HSE06-D3(BJ)//r²SCAN+rVV10 predicts that the etch step (*N)3Si(OH) + H2O(g) + H2O(g) → (*N)2Si(OH)2 + *NH + H2O(g) (H2O breaking the Si-N back bond, with a second H2O as the proton's relay) on amorphous Si3N4 substrate covered with NH2 at 4.3 per nm² and NH at 4.3 per nm² (site: Si, initial bonds: O 1.65 Å, N 1.74 Å, N 1.75 Å, N 1.77 Å, bond broken: 1.75 Å, cell area: 1.16 nm²) (remark: not checked against measurements; one patch of a glass that a learned potential made; one site of one small amorphous model; the surface is metastable, as it has a lower form) has a total binding energy of the two coadsorbed reactants relative to the free molecules and surface (negative if bound) of -1.21 eV and a reaction energy from separated reactants to separated products at the most favorable site found of -0.68 eV.

HSE06-D3(BJ)//r²SCAN+rVV10 gives the etch step (*O)2SiF2 + HF(g) + HF(g) → (*O)SiF3 + *OH + HF(g) (HF breaking the Si-O back bond, with a second HF as the proton's relay; once the site has reacted with 1 HF) on α-cristobalite SiO2 (101) slab, NH2 coverage 4.9 nm⁻² (1.63 nm² supercell) (remark: not checked against measurements; the surface is metastable, as it has a lower form) a total binding energy of the two coadsorbed reactants relative to the free molecules and surface (negative if bound) of -1.25 eV, a relative energy of the separated products (separated reactants = 0) of -0.16 eV, a reaction energy from separated reactants to separated products at the most favorable site found of -0.40 eV and an energy of the adsorbed products relative to the separated reactants of -0.61 eV.